Computed values

1. AlB2-type ErSi2, under uniaxial strain of +1% in the [0001] direction: DFT-PBEsol uniaxial stress (+ tensile, − compressive) 0.430 GPa
2. YGa2 (P6/mmm), +3% uniaxial strain along [0001]: DFT-r2SCAN (remark: doubtful: two programs disagree under PBEsol) uniaxial stress (+ tensile, − compressive) 3.710 GPa
3. Cu3Co3V2 (C2/m, No. 12), under uniaxial strain of -4.5% in the [001] direction: DFT-PBEsol (remark: doubtful) uniaxial stress (+ tensile, − compressive) -6.089 GPa
4. Sn2InAg (P-6m2, No. 187), under uniaxial strain of -1% in the [11-20] direction: DFT (LDA) uniaxial stress (+ tensile, − compressive) -0.234 GPa
5. Ge3Si3N8 (C2, No. 5), uniaxial ε_[100] = +3.6%, ε⊥ = 0: DFT-PBE uniaxial stress (+ tensile, − compressive) 14.16 GPa
6. KLaTe2 (R-3m), -2% uniaxial strain along [1-100]: DFT-PBEsol uniaxial stress (+ tensile, − compressive) -0.756 GPa
7. Sn8AuPd (C222, No. 21), under uniaxial strain of +0.8% in the [010] direction: DFT-PBEsol uniaxial stress (+ tensile, − compressive) 0.242 GPa
8. Pb4TeSe3 (Pm-3m, No. 221), uniaxial ε_[111] = -3.6%, ε⊥ = 0: DFT-PBE uniaxial stress (+ tensile, − compressive) -2.377 GPa
9. AlTa8TiC6 (P-6m2, No. 187), under uniaxial strain of -2% in the [11-20] direction: DFT-PBE uniaxial stress (+ tensile, − compressive) -7.340 GPa
10. Al2NiTa (I-4m2, No. 119), under uniaxial strain of +2% in the [110] direction: DFT (LDA) (remark: doubtful) uniaxial stress (+ tensile, − compressive) 4.714 GPa
11. PdAuSn4Sb4 (C222), -1.2% uniaxial strain along [010]: DFT-PBEsol uniaxial stress (+ tensile, − compressive) -0.907 GPa
12. MoWO6 (P21, No. 4), under uniaxial strain of +0.75% in the [100] direction: DFT-r2SCAN uniaxial stress (+ tensile, − compressive) 0.517 GPa